PBE0-D3(BJ)//ωB97X-D3(BJ) predicts that the gas-phase ligand exchange WOF4 + SiH(CH3)3 → WH(O)F3 + SiF(CH3)3 (remark: not checked against measurements) has a 298 K reaction enthalpy of -18.0 kJ mol⁻¹. r2SCAN+rVV10//rev-vdW-DF2 predicts that atomic Co adsorbed on Al/Co-terminated CoAl(110) precovered with 4.4 AlCl per nm² (supercell area of 0.91 nm²) (remark: the same calculation in rev-vdW-DF2 missed its lab check on clean surfaces; the energy of spin polarization is rev-vdW-DF2's; the slab's lower magnetic state isn't used) has an E_form relative to bulk Co of 0.86 eV. rev-vdW-DF2//r2SCAN+rVV10 gives the removal of one surface atom as Mo(g) on molybdenum (211) surface, bare before adsorption, with 6.2 × 10¹⁴ Br atoms/cm² adsorbed (0.97 nm² supercell) (remark: not checked against measurements; an upper bound; r2SCAN+rVV10's magnetism here may be an artefact) a lowest removal energy found among the sites, with any ligands supplied by the surface of 7.49 eV. rev-vdW-DF2//r2SCAN+rVV10 gives the reaction O-H* + O-SnMe(NMe2)2* → (O)2SnMe(NMe2)* + HNMe2 (later ligand exchange; following O-H* + SnMe(NMe2)3 → O-SnMe(NMe2)2* + HNMe2; the grafted Sn is bonded to one O and one OH of the surface) on rutile SnO2(110), hydroxylated with 4.7 terminal OH/nm² and 4.7 bridging OH/nm² (1.29 nm² supercell) (remark: r2SCAN+rVV10 missed its lab check on barriers; other bonds change too; sensitive to the slab's thickness) a backward barrier from the adsorbed products of 0.39 eV and an overall barrier height, largest energy difference between any state and a later, higher one, counting desorption of 0.80 eV. PW6B95-D3(BJ)//ωB97X-D3(BJ) gives the reactant complex of the gas-phase ligand exchange Ru(EtCp)(dmpd) + AlCl3 → Ru(dmpd)Cl + Al(EtCp)Cl2 (singlet; dmpd: 2,4-dimethylpentadienyl) (remark: not checked against measurements) an enthalpy minus the summed enthalpies of the isolated reactants, all at 298 K of -141.2 kJ mol⁻¹. r2SCAN+rVV10 predicts that polar orthorhombic (Pca21) Hf0.25Zr0.75O2 with Ca on 6.25% of the cation sites and compensating vacancies on 3.12% of the O sites (stress-free, one quasi-random Zr23Hf7Ca2O62 cell, uniform polarization reversal through the tetragonal structure) (remark: not checked against measurements; the tetragonal structure is distorted; the reversed state isn't stable) has a ΔE‡ to reach the t phase of 26.3 meV per formula unit. r2SCAN+rVV10 predicts that layered hexagonal (held flat) AlN with Ga on 12.5% of the cation sites and La on 12.5% of the cation sites (stress-free, one quasi-random Al36Ga6La6N48 cell) has a mean atomic charge of Al from Bader analysis of 2.50 e, a mean atomic charge of La from Bader analysis of 1.79 e, a mean atomic charge of Ga from Bader analysis of 1.65 e and a mean atomic charge of N from Bader analysis of -2.31 e. rev-vdW-DF2 gives an ordered monolayer of the phosphonic acid C6H6F9O3P (R-PO(OH)2 → RPO3H* + H*, R = 1H,1H,2H,2H-perfluorohexyl, H* on a surface anion) on clean (10-10) facet of GaN (areal density 2.43 nm⁻², 2-molecule supercell) (remark: this kind of calculation missed its lab check; protons moved, so the layer isn't quite the equation's product) a monolayer thickness (top atom of the uncoated surface to top atom of the molecules, excluding H) of 8.0 Å. HSE06 predicts that a vacancy on an O site with H incorporated, near the interface of Al2O3 on InAs(001) with In termination (0.4 Å into the amorphous Al2O3 from interface 1, the upper cation-terminated (001) face of InAs against Al2O3) (remark: one site in one model) has a total spin magnetic moment (q = -1) of 0.00 μB, a minimum bond length at the H atom (H–Al bond), charge state -1 of 1.608 Å and an IAO atomic charge of H for the defect in charge state -1 of -0.26 e. HSE06 on r2SCAN geometries predicts that the F-43m phase of BP with C-for-B substitution at 6.25% of the B positions (doping level 2.7×10²¹ cm⁻³) (periodically repeated neutral dopants, lattice constants fixed at the undoped r2SCAN values, no SOC) (remark: this method missed its lab check; the Fermi level is uncertain) has a Fermi energy referenced to the VBM of 2.308 eV. RPBE on rescaled r2SCAN geometries predicts that a freestanding 1.34 nm thick membrane with (100) surface orientation, made of TaC (space group Fm-3m) (6-monolayer film, J ∥ [001], 300 K) (remark: not checked against measurements) has a Sharvin conductance per unit width of 14.9 G₀/nm, a ballistic conductance per unit cross-sectional area of 0.853 ×10¹⁵ S/m², a ballistic conductance per unit area normalised by its bulk value of 0.919 and a (σ/τ)/(σ/τ)_bulk at equal constant τ of 0.829. ωB97M-V//r2SCAN+rVV10 with a CCSD(T) cluster correction gives the etch step (*O)2SiF2 + HF(g) + NH3(g) → (*O)SiF3 + *OH + NH3(g) (HF breaking the Si-O back bond, with NH3 as the proton's relay; once the site has reacted with 1 HF) on SiO2(101) (α-cristobalite) with a surface hydroxyl density of 4.9 nm⁻² in the form of single silanols (1.63 nm² supercell) (remark: not checked against measurements; a proton is already shared or passed in the adsorbed state) a joint adsorption energy of both molecules prior to reaction, with negative values for bound states of -1.33 eV.